| Formula | Case | Functional | Remark | Result |
|---|---|---|---|---|
| gaseous Co(NO) | name: nitrosylcobalt | B2GP-PLYP-D3(BJ)//ωB97X-D3(BJ) | a ground state's spin is unsure; lacks the spin-orbit correction; a species has a lower electronic state than the one used; not a one-electron transition, so may not be a spectrum's first strong band | ionization energy without geometry relaxation 7.40 eV |
| gaseous RhCp(PH3) | name: (cyclopentadienyl)(phosphine)rhodium | ωB97M-V//ωB97X-D3(BJ) | not checked against measurements; a ground state's spin is unsure | ionization energy without geometry relaxation 6.40 eV; adiabatic ionization potential 6.11 eV; electron affinity at the fixed neutral geometry 0.60 eV; adiabatic electron affinity EA_ad 0.92 eV |
| gaseous CFI | name: fluoroiodomethylene | CCSD(T)//ωB97X-D3(BJ) | - | ionization energy without geometry relaxation 9.80 eV; adiabatic ionization potential 9.31 eV |
| gaseous SiH3(iPr) | name: isopropylsilane | PBE0-D3(BJ)//ωB97X-D3(BJ) | not checked against measurements | ionization energy without geometry relaxation 10.11 eV; adiabatic ionization potential 9.11 eV |